5 Ti(N(CH3)2)4 + 6 SiH3Cl → Ti5Si3 + 3 SiH2Cl2 + 20 CH3NCH2 + 16 H2 (Ti5Si3 solid, all other species gaseous)
functional: ωB97M-V with measured sublimation enthalpies and rev-vdW-DF2's formation energy of the solid
remark: this method missed its lab check
ΔH_rxn(298 K): 19.78 eV

reaction Ti(C6H6)2(g) + Si2H6(g) → TiSi2(s) + C6H6(g) + 3 C2H2(g) + 3 H2(g)
functional: ωB97M(2) with measured sublimation enthalpies and rev-vdW-DF2's formation energy of the solid
remark: the same calculation in ωB97M-V missed its lab check
ΔH_rxn(298 K): 4.15 eV

reaction MoF5(g) + 13 SiHCl3(g) → MoSi2(s) + 27/4 SiCl4(g) + 4 SiCl3F(g) + 1/4 SiF4(g) + 13/2 H2(g)
functional: CCSD(T) with measured sublimation enthalpies and rev-vdW-DF2's formation energy of the solid
ΔH_rxn(298 K): -9.31 eV

reaction Ru(CH3)Cp(CO)2(g) + 2 HCHO(g) → Ru(s) + 3 C2H2(g) + 4 CO(g) + 3 H2(g)
functional: CCSD(T) with measured sublimation enthalpies
ΔH_rxn(298 K): 6.91 eV

reaction MoH2Cp2(g) + 2/3 CH3OH(g) → Mo(s) + 10/3 CH3CCH(g) + 2/3 HCHO(g)
functional: ωB97M(2) with measured sublimation enthalpies
remark: the same calculation in ωB97M-V missed its lab check
ΔH_rxn(298 K): 4.59 eV

reaction Ni(Me-amd)2(g) + 4 O2(g) → Ni(s) + 4 CO2(g) + 4 HCN(g) + 7 H2(g), Me-amd: N,N'-dimethylacetamidinate
functional: CCSD(T) with measured sublimation enthalpies
ΔH_rxn(298 K): -11.97 eV

reaction 5 MoH2Cp2(g) + 3 SiH3CH3(g) → Mo5Si3(s) + 53/5 CpH(g) + 36/5 H2(g)
functional: ωB97M-V with measured sublimation enthalpies and rev-vdW-DF2's formation energy of the solid
remark: this method missed its lab check
ΔH_rxn(298 K): -2.67 eV

solid tungsten formation via WCl5(g) + 5/4 N2H4(g) → W(s) + 5/4 N2(g) + 5 HCl(g)
functional: CCSD(T) with measured sublimation enthalpies
ΔH_rxn(298 K): -1.37 eV

reaction Cu(hfac)(vtms)(g) + [AlCl3]2(g) + 2 H2(g) → CuAl(s) + Al(hfac)Cl2(g) + vtms(g) + 4 HCl(g), hfac: hexafluoroacetylacetonate, vtms: vinyltrimethylsilane, SiC5H12
functional: ωB97M-V with measured sublimation enthalpies and rev-vdW-DF2's formation energy of the solid
remark: this method missed its lab check
ΔH_rxn(298 K): 2.95 eV